Relaxed structures from a DFT study of Au on Ga's site at the As core of the Frank partial of vacancy type in GaAs (F-43m)

They can include metastable forms and reference structures, such as a clean host or a free molecule. Learned potentials proposed many of the starting structures, and made any amorphous part.

The defect in the dipole's cell (As308AuGa307), relaxed in r2SCAN:
616
Lattice="21.3215 -21.2769 -1.8854 20.0624 21.2769 1.9412 0 0 16.0337" pbc="T T T"
Ga 23.983 -14.351 0.042
Ga 26.321 -11.059 0.043
Ga 7.861 -6.663 0.042
As 7.897 -4.202 0.028
Ga 10.261 -3.647 -0.044
Ga 3.345 -2.987 0.032
As 24.102 -2.114 0.049
Ga 26.361 -1.219 0.031
As 3.479 -0.508 0.044
As 19.106 -18.337 0.092
Ga 21.494 -17.58 0.091
As 21.612 -15.118 0.065
Ga 16.958 -14.1 0.077
As 23.997 -11.884 0.057
As 17.015 -11.636 0.073
As 30.867 -11.103 0.09
Ga 19.363 -10.95 0.069
Ga 12.437 -10.413 0.079
As 26.303 -8.591 0.056
As 19.389 -8.499 0.068
As 12.451 -7.96 0.09
Ga 21.713 -7.759 0.064
Ga 28.515 -7.551 0.081
Ga 14.819 -7.396 0.062
As 33.079 -7.373 0.071
Ga 35.292 -6.212 0.075
As 21.714 -5.312 0.062
As 28.495 -5.155 0.067
As 14.846 -4.964 0.064
Ga 24.016 -4.549 0.057
Ga 17.191 -4.332 0.07
Ga 30.547 -3.847 0.072
As 35.284 -3.697 0.067
Ga 37.646 -2.831 0.065
As 17.241 -1.911 0.085
Ga 29.529 -1.673 0.051
Ga 19.556 -1.173 0.069
Ga 12.64 -0.722 0.098
As 37.711 -0.339 0.051
As 12.722 1.59 0.88
Ga 9.491 7.717 1.672
As 7.456 6.15 1.896
As 14.03 7.683 1.856
Ga 16.289 8.598 1.933
Ga 27.517 -14.308 1.992
As 4.484 -3.874 2.036
Ga 6.866 -3.23 2.049
As 34.066 -0.286 2.048
Ga 4.791 0.291 2.022
Ga 31.87 1.003 2.037
As 22.982 1.173 2.047
Ga 25.29 1.948 2.04
As 4.941 2.797 2.011
Ga 7.364 3.529 1.997
As 32.155 3.483 2.025
Ga 34.541 4.037 2.027
As 25.29 4.355 2.023
As 18.486 4.534 2.007
Ga 27.637 4.923 2.021
Ga 20.786 5.301 2.008
As 34.66 6.521 2.014
As 27.723 7.354 2.005
As 20.835 7.739 1.988
Ga 30.104 7.856 2.008
Ga 23.152 8.471 1.996
As 30.13 10.31 2
As 23.186 10.911 1.984
As 16.335 11.045 1.972
Ga 11.712 11.434 1.952
Ga 25.526 11.586 1.989
Ga 18.635 11.869 1.978
As 25.558 14.029 1.978
As 18.645 14.326 1.966
Ga 20.981 15.096 1.971
As 21.039 17.554 1.961
As 22.668 -18.41 2.103
Ga 17.94 -17.485 2.095
As 25.156 -15.155 2.05
As 18.079 -15.008 2.079
Ga 20.446 -14.279 2.073
As 20.499 -11.815 2.072
As 27.508 -11.793 2.058
As 13.558 -11.34 2.073
Ga 22.839 -11.053 2.065
Ga 15.912 -10.719 2.078
Ga 29.687 -10.556 2.108
As 22.853 -8.593 2.068
As 15.932 -8.269 2.079
As 29.759 -8.1 2.086
Ga 25.163 -7.776 2.065
As 8.96 -7.585 2.054
Ga 18.28 -7.625 2.075
Ga 11.309 -6.979 2.063
Ga 31.893 -6.73 2.082
As 25.155 -5.321 2.064
As 18.299 -5.187 2.076
As 11.319 -4.498 2.061
Ga 20.615 -4.458 2.07
Ga 27.398 -4.357 2.074
As 31.884 -4.227 2.074
Ga 13.729 -4.139 2.08
Ga 34.058 -2.904 2.066
As 20.685 -2.02 2.065
As 27.717 -1.931 2.062
As 13.704 -1.746 2.087
Ga 22.994 -1.255 2.059
Ga 16.074 -1.071 2.068
As 7.113 -0.744 2.055
Ga 38.952 0.462 2.054
As 16.26 1.325 2.077
Ga 18.524 2.104 2.054
Ga 13.793 5.274 2.081
As 11.338 4.929 2.26
As 12.725 1.558 3.356
As 10.841 7.007 3.573
Ga 12.899 8.343 3.869
As 12.911 10.768 3.947
As 19.964 20.877 3.947
As 12.455 -7.946 4.044
Ga 3.346 -2.974 4.029
Ga 29.528 -1.684 4.029
As 3.482 -0.49 4
Ga 1.153 0.393 3.996
As 30.53 0.507 4.046
Ga 35.36 0.528 4.043
Ga 21.853 2.018 4.05
Ga 15.035 2.157 3.993
As 8.572 2.607 4.005
As 35.618 3.056 4.035
Ga 3.735 3.641 3.987
As 28.729 4.117 4.045
As 21.89 4.452 4.021
Ga 31.118 4.48 4.041
As 15.108 4.553 4.002
Ga 24.201 5.188 4.037
Ga 17.382 5.36 4.011
As 31.216 6.934 4.019
Ga 33.582 7.478 4.022
As 24.266 7.616 4
As 17.409 7.794 3.956
Ga 26.608 8.266 3.988
Ga 19.714 8.584 3.986
As 26.644 10.697 3.988
As 19.756 11.031 3.986
Ga 29.019 11.235 4
Ga 15.15 11.806 3.965
Ga 22.08 11.784 3.989
As 22.116 14.237 3.978
As 15.159 14.279 3.96
Ga 24.467 14.938 3.986
Ga 17.477 15.143 3.966
As 17.505 17.609 3.956
Ga 19.872 18.4 3.96
As 19.105 -18.34 4.104
Ga 21.492 -17.584 4.106
As 21.602 -15.121 4.08
Ga 23.965 -14.351 4.061
Ga 16.96 -14.106 4.084
As 23.985 -11.885 4.075
As 17.019 -11.641 4.08
Ga 26.301 -11.054 4.065
Ga 19.369 -10.953 4.081
Ga 12.444 -10.4 4.061
As 26.299 -8.591 4.073
As 19.394 -8.501 4.08
Ga 21.72 -7.763 4.079
Ga 28.516 -7.563 4.09
Ga 14.819 -7.38 4.091
As 33.08 -7.434 4.071
Ga 7.864 -6.662 4.063
Ga 35.282 -6.24 4.075
As 21.718 -5.316 4.076
As 28.497 -5.168 4.08
As 14.841 -4.943 4.103
Ga 24.022 -4.557 4.077
Ga 17.188 -4.321 4.077
As 7.904 -4.196 4.067
Ga 30.549 -3.857 4.081
As 35.281 -3.717 4.064
Ga 37.64 -2.84 4.071
As 24.099 -2.121 4.071
As 17.235 -1.899 4.059
Ga 19.551 -1.164 4.054
Ga 26.358 -1.229 4.077
Ga 12.687 -0.754 4.109
As 37.707 -0.345 4.056
Ga 8.244 0.107 4.122
As 26.39 1.151 4.06
As 19.553 1.268 4.086
Ga 11.03 3.305 4.065
Ga 10.268 -3.653 4.165
As 10.345 -1.23 4.797
Ga 28.606 1.829 4.807
Ga 9.565 7.383 5.701
As 7.377 6.142 5.873
As 13.983 7.542 5.899
As 9.606 9.923 5.896
Ga 11.693 11.349 5.948
Ga 27.509 -14.336 6.024
Ga 29.727 -10.66 6.027
As 4.469 -3.862 6.038
Ga 4.663 0.328 6.018
Ga 31.93 0.878 6.046
Ga 25.211 1.917 6.048
As 4.95 2.81 5.981
As 32.151 3.415 6.033
Ga 7.38 3.583 5.969
Ga 34.525 4.026 6.037
As 25.324 4.344 6.028
As 18.481 4.547 6.034
Ga 13.879 5.086 6.023
Ga 27.658 5.057 6.026
Ga 20.787 5.292 6.027
As 34.661 6.512 6.028
As 27.71 7.452 6.012
As 20.843 7.734 5.987
Ga 30.108 7.876 6.016
Ga 16.24 8.526 5.963
Ga 23.158 8.475 5.999
As 30.139 10.326 6.007
As 23.192 10.914 5.994
As 16.288 10.991 5.97
Ga 25.537 11.571 6
Ga 18.596 11.847 5.982
As 25.566 14.021 5.992
As 18.629 14.309 5.972
Ga 20.971 15.09 5.977
As 21.037 17.552 5.965
As 22.692 -18.411 6.108
Ga 17.934 -17.484 6.101
As 25.152 -15.163 6.066
As 18.079 -15.006 6.091
Ga 20.447 -14.277 6.089
As 20.505 -11.814 6.089
As 27.514 -11.824 6.062
As 13.548 -11.32 6.078
Ga 22.848 -11.054 6.089
Ga 15.91 -10.734 6.084
As 22.863 -8.595 6.087
As 15.933 -8.289 6.082
As 29.791 -8.183 6.059
Ga 25.177 -7.785 6.091
As 8.982 -7.592 6.062
Ga 18.275 -7.626 6.082
Ga 11.364 -7.099 6.075
Ga 31.899 -6.758 6.069
As 25.164 -5.33 6.086
As 18.289 -5.188 6.081
As 11.41 -4.67 6.076
Ga 20.603 -4.46 6.075
Ga 27.424 -4.402 6.105
As 31.89 -4.247 6.076
Ga 13.738 -3.997 6.095
Ga 6.835 -3.179 6.055
Ga 34.072 -2.932 6.069
As 20.648 -2.024 6.071
As 27.736 -1.965 6.084
As 13.841 -1.543 6.123
Ga 22.96 -1.261 6.066
Ga 16.191 -1.017 6.075
As 6.921 -0.648 6.061
As 34.124 -0.324 6.054
Ga 38.956 0.457 6.062
As 22.934 1.167 6.054
As 16.034 1.388 6.106
Ga 18.371 2.122 6.067
As 12.089 3.436 6.264
As 10.375 -1.195 7.328
Ga 28.607 1.827 7.28
As 10.706 6.867 7.749
Ga 8.324 0.195 7.939
Ga 12.825 8.217 7.901
As 12.88 10.682 7.949
As 7.916 -4.187 8.037
Ga 10.276 -3.625 7.976
Ga 3.353 -2.968 8.042
As 3.492 -0.484 8.046
Ga 1.159 0.393 8.029
As 30.529 0.498 8.044
As 26.39 1.158 8.04
As 19.55 1.267 8.044
As 8.582 2.803 8
As 35.616 3.051 8.041
Ga 3.775 3.636 7.991
As 28.727 4.122 8.014
Ga 10.723 4.354 8.045
As 21.897 4.452 8.034
Ga 31.119 4.48 8.02
Ga 24.205 5.189 8.016
As 31.215 6.935 8.018
Ga 33.578 7.493 8.025
As 24.264 7.617 8.009
As 17.44 7.788 7.965
Ga 26.607 8.264 8.032
Ga 19.735 8.585 7.984
As 26.645 10.694 8.013
As 19.751 11.032 7.986
Ga 29.018 11.232 8.011
Ga 15.116 11.772 7.965
Ga 22.076 11.788 7.993
As 22.114 14.241 7.983
As 15.144 14.257 7.966
Ga 24.464 14.946 7.986
Ga 17.466 15.133 7.972
As 17.503 17.604 7.963
Ga 19.876 18.401 7.967
As 19.986 20.878 7.955
As 19.103 -18.337 8.103
Ga 21.49 -17.581 8.101
As 21.614 -15.119 8.093
Ga 23.986 -14.355 8.089
Ga 16.959 -14.102 8.095
As 24.015 -11.89 8.095
As 17.017 -11.638 8.091
Ga 26.35 -11.08 8.096
Ga 19.365 -10.951 8.089
Ga 12.438 -10.41 8.094
As 26.331 -8.616 8.095
As 19.389 -8.499 8.086
As 12.452 -7.955 8.104
Ga 21.713 -7.76 8.084
Ga 28.593 -7.675 8.115
Ga 14.818 -7.386 8.075
As 33.077 -7.438 8.074
Ga 7.87 -6.655 8.055
Ga 35.28 -6.243 8.085
As 21.709 -5.313 8.08
As 28.546 -5.248 8.101
As 14.842 -4.95 8.073
Ga 24.01 -4.551 8.077
Ga 17.186 -4.317 8.084
Ga 30.557 -3.87 8.084
As 35.281 -3.72 8.079
Ga 37.64 -2.843 8.078
As 24.089 -2.115 8.068
As 17.228 -1.894 8.101
Ga 29.529 -1.697 8.065
Ga 19.544 -1.165 8.086
Ga 26.347 -1.221 8.051
Ga 12.688 -0.591 8.106
As 37.705 -0.348 8.067
Ga 35.358 0.523 8.065
Ga 21.85 2.018 8.054
As 15.108 4.536 8.065
Ga 17.381 5.357 8.054
Ga 14.935 2.134 8.212
As 12.58 1.743 8.885
Ga 9.465 7.529 9.716
As 7.375 6.135 9.92
As 14.085 7.676 9.911
As 9.578 9.987 9.945
As 4.503 -3.856 10.041
Ga 6.89 -3.192 10.037
As 7.165 -0.683 10.012
Ga 4.807 0.293 10.024
Ga 31.87 0.999 10.05
As 4.964 2.793 10.011
As 32.154 3.479 10.039
Ga 7.381 3.552 10.006
Ga 34.54 4.036 10.042
As 25.286 4.36 10.039
Ga 27.635 4.923 10.037
Ga 20.8 5.303 10.041
As 34.662 6.519 10.03
As 27.724 7.354 10.021
As 20.843 7.742 10
Ga 30.105 7.855 10.024
Ga 23.158 8.476 10.01
Ga 16.332 8.6 9.962
As 30.133 10.309 10.016
As 23.193 10.918 9.999
As 16.308 11.041 9.975
Ga 11.707 11.35 9.954
Ga 25.533 11.593 10.004
Ga 18.616 11.871 9.986
As 25.568 14.039 9.992
As 18.641 14.326 9.978
Ga 20.981 15.101 9.985
As 21.044 17.559 9.975
As 22.663 -18.418 10.104
Ga 17.942 -17.486 10.11
As 25.173 -15.181 10.096
As 18.079 -15.009 10.099
Ga 27.56 -14.395 10.083
Ga 20.446 -14.281 10.096
As 27.536 -11.878 10.128
As 20.502 -11.816 10.092
As 13.557 -11.34 10.087
Ga 22.844 -11.054 10.09
Ga 29.776 -10.799 10.146
Ga 15.91 -10.718 10.091
As 22.856 -8.594 10.085
As 15.929 -8.267 10.09
Ga 25.168 -7.78 10.081
As 8.964 -7.587 10.065
Ga 18.275 -7.621 10.088
Ga 11.312 -6.975 10.078
Ga 31.912 -6.772 10.088
As 25.158 -5.325 10.075
As 18.292 -5.182 10.088
As 11.322 -4.491 10.079
Ga 20.606 -4.453 10.084
Ga 27.41 -4.378 10.061
As 31.897 -4.259 10.08
Ga 13.728 -4.116 10.083
Ga 34.061 -2.915 10.077
As 20.675 -2.015 10.08
As 27.715 -1.947 10.056
As 13.692 -1.718 10.088
Ga 22.982 -1.249 10.073
Ga 16.066 -1.061 10.098
As 34.064 -0.293 10.063
Ga 38.949 0.462 10.064
As 22.978 1.178 10.06
As 16.238 1.335 10.095
Ga 25.285 1.955 10.052
Ga 18.509 2.104 10.07
As 18.504 4.535 10.056
Ga 13.996 5.275 10.081
As 29.835 -8.276 10.156
As 11.588 4.732 10.402
As 12.742 1.493 11.423
As 10.868 6.823 11.551
Ga 12.889 8.294 11.898
Ga 3.344 -2.988 12.033
Ga 29.529 -1.684 12.034
As 3.472 -0.511 11.987
Ga 1.15 0.387 11.999
Ga 15.034 2.145 12.031
As 8.552 2.549 12.023
As 35.619 3.056 12.05
Ga 3.73 3.617 11.994
As 31.215 6.934 12.034
Ga 33.581 7.478 12.036
As 24.266 7.617 12.017
As 17.438 7.793 11.984
Ga 26.608 8.267 12.003
Ga 19.736 8.586 12.004
As 12.877 10.74 11.984
As 26.645 10.699 12.003
As 19.757 11.036 11.991
Ga 29.021 11.234 12.014
Ga 15.128 11.787 11.978
Ga 22.082 11.791 11.999
As 22.124 14.246 11.99
As 15.152 14.268 11.976
Ga 24.478 14.951 11.997
Ga 17.472 15.137 11.98
As 17.502 17.605 11.97
Ga 19.87 18.397 11.972
As 19.959 20.873 11.955
As 19.109 -18.337 12.119
Ga 21.499 -17.587 12.12
As 21.608 -15.124 12.101
Ga 23.976 -14.36 12.091
Ga 16.956 -14.105 12.099
As 23.997 -11.891 12.094
As 17.014 -11.64 12.094
Ga 26.319 -11.063 12.104
Ga 19.363 -10.952 12.094
Ga 12.443 -10.401 12.076
As 26.302 -8.597 12.087
As 19.389 -8.5 12.091
As 12.453 -7.949 12.059
Ga 21.714 -7.759 12.088
Ga 28.519 -7.572 12.07
Ga 14.817 -7.379 12.101
As 33.103 -7.357 12.105
Ga 7.86 -6.669 12.068
Ga 35.312 -6.203 12.094
As 21.714 -5.313 12.085
As 28.504 -5.174 12.064
As 14.838 -4.942 12.107
Ga 24.016 -4.551 12.079
Ga 17.185 -4.324 12.094
As 7.898 -4.206 12.06
Ga 30.553 -3.857 12.072
As 35.291 -3.693 12.083
Ga 37.651 -2.828 12.086
As 24.097 -2.115 12.077
As 17.231 -1.902 12.081
Ga 19.547 -1.166 12.076
Ga 26.357 -1.226 12.073
Ga 12.674 -0.805 12.149
As 37.712 -0.337 12.071
Ga 8.233 0.061 12.139
As 30.531 0.507 12.059
Ga 35.361 0.529 12.056
As 26.39 1.153 12.065
As 19.552 1.266 12.098
Ga 21.852 2.018 12.065
As 28.729 4.118 12.06
As 15.097 4.542 12.101
As 21.894 4.452 12.053
Ga 31.119 4.479 12.055
Ga 24.204 5.19 12.06
Ga 17.382 5.356 12.06
Ga 10.262 -3.673 12.189
Ga 11.038 3.114 12.174
As 10.329 -1.26 12.838
Ga 28.606 1.83 12.819
Ga 9.966 6.12 13.754
As 7.448 5.91 13.919
As 14.034 7.629 13.93
Ga 27.597 -14.371 14.037
As 6.86 -0.745 14.027
Ga 4.616 0.262 14.025
As 4.875 2.729 13.985
Ga 7.277 3.42 13.996
As 32.152 3.418 14.048
As 25.33 4.341 14.045
Ga 27.662 5.06 14.041
As 34.658 6.512 14.043
As 27.709 7.455 14.028
As 20.846 7.732 14.011
Ga 30.107 7.877 14.032
Ga 23.161 8.472 14.019
Ga 16.291 8.572 13.98
As 30.137 10.327 14.024
As 23.188 10.912 14.007
As 16.309 11.028 13.983
Ga 11.78 11.47 14.025
Ga 25.533 11.568 14.013
Ga 18.616 11.862 13.99
As 25.561 14.018 14.006
As 18.637 14.321 13.986
Ga 20.976 15.093 13.99
As 21.036 17.552 13.978
As 22.688 -18.412 14.129
Ga 17.939 -17.483 14.12
As 25.2 -15.168 14.073
As 18.075 -15.006 14.106
Ga 20.441 -14.279 14.101
As 20.497 -11.814 14.098
As 27.555 -11.822 14.079
As 13.546 -11.319 14.095
Ga 22.836 -11.05 14.093
Ga 15.908 -10.732 14.098
Ga 29.688 -10.485 14.133
As 22.853 -8.59 14.092
As 15.931 -8.287 14.096
As 29.747 -8.05 14.09
Ga 25.162 -7.769 14.089
As 8.973 -7.594 14.077
Ga 18.275 -7.629 14.096
Ga 11.359 -7.115 14.092
Ga 31.896 -6.702 14.102
As 25.158 -5.317 14.085
As 18.291 -5.192 14.095
As 11.405 -4.692 14.096
Ga 20.606 -4.462 14.09
Ga 27.411 -4.373 14.079
As 31.879 -4.204 14.091
Ga 13.738 -4.034 14.112
As 4.442 -3.891 14.052
Ga 6.808 -3.243 14.052
Ga 34.075 -2.914 14.089
As 20.655 -2.027 14.086
As 27.743 -1.944 14.07
Ga 22.968 -1.263 14.08
Ga 16.185 -1.04 14.106
As 34.128 -0.314 14.072
Ga 38.963 0.461 14.078
Ga 31.93 0.882 14.06
As 22.937 1.165 14.067
As 16.054 1.368 14.124
Ga 25.215 1.913 14.06
Ga 18.387 2.115 14.084
Ga 34.527 4.027 14.053
As 18.469 4.542 14.078
Ga 13.785 5.208 14.05
Ga 20.78 5.292 14.056
As 13.836 -1.59 14.15
As 11.493 4.283 14.245
As 9.76 10.008 14.187
Ga 28.606 1.836 15.291
As 10.307 -1.224 15.366
As 10.502 7.902 15.367
Ga 12.896 8.466 15.872
Ga 8.136 0.061 15.973
Ga 1.159 0.392 16.05
As 8.323 2.518 16.025
Ga 3.771 3.623 16.01
As 28.73 4.128 16.03
Ga 31.121 4.482 16.037
Ga 24.21 5.185 16.032
As 31.215 6.937 16.035
Ga 33.577 7.494 16.041
As 24.263 7.614 16.029
As 17.431 7.785 15.988
Ga 26.605 8.262 16.05
Ga 19.73 8.578 16.007
As 26.639 10.692 16.03
As 12.996 10.868 16.01
As 19.747 11.026 16.001
Ga 29.012 11.231 16.027
Ga 22.071 11.777 16.009
Ga 15.221 11.865 16
As 22.103 14.228 15.999
As 15.182 14.325 15.99
Ga 24.45 14.925 16.004
Ga 17.499 15.167 15.992
As 17.518 17.629 15.981
Ga 19.888 18.411 15.984
As 19.994 20.884 15.97
As 30.53 0.516 16.06
Ga 35.362 0.529 16.085
As 26.393 1.159 16.056
As 19.56 1.259 16.062
Ga 21.859 2.012 16.071
As 35.618 3.056 16.058
As 21.903 4.447 16.051
As 14.979 4.557 16.088
Ga 17.293 5.351 16.063
Ga 15.016 2.161 16.217
Au 10.742 2.828 16.192
